First-principles data

Compound & Symmetry & Theory & Remark & Mean electron effective mass [m_e] \\
\hline
ScCu₃In₂O₆ & P-3m1 & AK13 & - & 0.58 \\
Ca₃AsFBr₂ & P4/mmm & r2SCAN & - & 0.42 \\
Ba₂Sr₂AsBiO & Imm2 & r2SCAN & - & 0.25 \\
Na₂AlGaSe₄ & I-4 & r2SCAN & - & 0.25 \\
LaInF6 & Fm-3m & vdW-DF3-opt1 & - & 0.79 \\
Cs₄KNaAt₆ & C2/m & r2SCAN-L & - & 0.31 \\
Sn3SeS5 & R3 & rev-vdW-DF2 & - & 0.40 \\
H₂InCl₅ & P1 & r2SCAN+D3(BJ)-ATM & - & 0.81 \\
SrPtAs₂O₈ & C2/m & LMBJ & doubtful & 1.86 \\
MoWSe₂Te₂ & P-6m2 & rVV10 & - & 0.48 \\
Rb₂ZrCl₄Br₂ & I4/mmm & GAM & doubtful & 2.13 \\
Ca₆S₅Te & C2/m & PBEsol & doubtful & 0.40 \\